DFT results

Q: What does PET-MAD-S 1.6 (machine-learned potential) give for Cd substituting for Au in Au (space group Im-3m) (1 in 32)?
A: The energy of substitution is -0.50 eV.

Task: estimate the GGA-PBE result for I substituting for S (site 2 of 4) in CdS (space group P63mc) (1 in 24).
Answer: energy of substitution 1.05 eV

Task: estimate the GGA-PBE result for P_S in WSSe (space group P-3m1, No. 164) (on 1 of 8 sublattice sites) (remark: doubtful: it includes the strain energy of another functional's geometry).
Answer: energy of substitution 1.59 eV

Q: What does r²SCAN give for O substituting for N (next to 6 W) in Ta2W2CN3 (space group P3m1) (1 in 12)?
A: The energy of substitution is 0.32 eV.

Q: What does LDA give for S_C in ordered W0.5Mo0.5C (space group P-3m1, No. 164) (on 1 of 18 sublattice sites)?
A: The energy of substitution is -0.46 eV.

Task: estimate the GGA-PBEsol result for Sc_Sr in SrHfC3N6 (space group R3, No. 146) (on 1 of 4 sublattice sites).
Answer: energy of substitution 1.56 eV

Task: estimate the MACE-MPA-0 (machine-learned potential) result for Zr_Hf (4-fold site) in Hf4CN2 (space group I-4m2, No. 119) (on 1 of 20 sublattice sites).
Answer: energy of substitution 0.06 eV

Q: What does GGA-PBEsol give for Zn_Li in LiBiCl6 (space group R-3, No. 148) (on 1 of 4 sublattice sites)?
A: The energy of substitution is 0.46 eV.

Task: estimate the GGA-PBE result for B_N in rocksalt HfN (on 1 of 16 sublattice sites) (remark: doubtful).
Answer: energy of substitution 1.39 eV

Task: estimate the GGA-PBEsol result for As_P (site 7 of 8) in YTh3P8 (space group Pm, No. 6) (on 1 of 16 sublattice sites).
Answer: energy of substitution 0.13 eV

Task: estimate the optB88-vdW result for Cl_B in AlB2-type ZrB2 (on 1 of 16 sublattice sites) (remark: doubtful: it includes the strain energy of another functional's geometry).
Answer: energy of substitution 6.73 eV

Q: What does r²SCAN give for Hf substituting for Pa in Pa3Sb4 (space group I-43d) (1 in 12)?
A: The energy of substitution is 0.70 eV.

Q: What does GGA-PBEsol give for Pb_Ga in ScInGa2O6 (space group P-3m1, No. 164) (on 1 of 6 sublattice sites)?
A: The energy of substitution is 3.86 eV.

Q: What does revPBE+D3(BJ) give for Ga substituting for Sn in Sn3SiC4 (space group P-43m) (1 in 12) (remark: doubtful: it includes the strain energy of another functional's geometry)?
A: The energy of substitution is 0.05 eV.

Task: estimate the WC result for Au substituting for Pt (12-fold site) in Pt5HgP (space group P4/mmm) (1 in 20) (remark: doubtful: it includes the strain energy of another functional's geometry).
Answer: energy of substitution -0.01 eV

Q: What does r²SCAN give for Zn_Al in LaYAlGaO6 (space group R3, No. 146) (on 1 of 4 sublattice sites) (remark: doubtful: it includes the strain energy of another functional's geometry)?
A: The energy of substitution is 6.60 eV.